Q: What does HISS give for monoclinic Ca6S5 (C2/m)?
A: The calculated VBM–CBM gap is 1.1 eV.

Q: What does SCAN+rVV10 give for monoclinic AcCuF6 (C2/m) (at 7.5 GPa)?
A: The maximum local spin moment is 1.211 μ_B.

Q: What does GGA-PBEsol give for ZrAuZn4 (P6/mmm) (+0.8% biaxial strain in the (11-20) plane)?
A: The calculated VBM–CBM gap is 0.0 eV.

Q: What does rev-vdW-DF2 give for orthorhombic TaTiCN (Pmn21)?
A: The N(E) within ~0.2 eV of EF is 0.284 states/eV per atom.

Task: estimate the HLE17 result for tetragonal ScBiV2O8 (I-4m2).
Answer: directionally averaged hole effective mass (harmonic mean) 1.225 m₀

Task: estimate the HSE06+D3(BJ) result for bismuthinite (bismuth sulfide) (Pnma) (+1.5% biaxial strain in the (100) plane, other dimensions held).
Answer: calculated minimum direct energy gap 1.996 eV, energy difference ΔE with respect to the unstrained lattice 3.938 meV/atom and half-trace of the in-plane stress tensor (compression negative) 1.695 GPa
Experiment gives Bi2S3 (Pnma) a smallest direct gap of 1.7 eV (electrodeposited film).

Q: What does r²SCAN give for orthorhombic NbTi2Mo3 (Amm2)?
A: The N(E) within ~0.2 eV of EF is 1.184 states/eV per atom, the Drude plasma energy ħω_p averaged over directions is 5.994 eV and the (ρλ)_avg over directions is 6.456 10⁻¹⁶ Ω m².

Q: What does LDA give for orthorhombic Y2Ir2Cu (Immm)?
A: The N(E) within ~0.2 eV of EF is 0.602 states/eV per atom.